Calculated properties

HSE06 gives PbCd3Se2TeS (Fmm2) (remark: doubtful: the cell and its end members may not have kept one structure) a mixing enthalpy with respect to Pmm2 PbCd3Se2Te2 and Pmm2 PbCd3Se2S2 of -1.574 meV atom⁻¹.

WC predicts that ordered PbCd3Se2Te1.5S0.5 (Fmm2) (remark: doubtful: it includes the strain energy of another functional's geometry) has a mixing enthalpy with respect to Pmm2 PbCd3Se2Te2 and Pmm2 PbCd3Se2S2 of -2.250 meV atom⁻¹.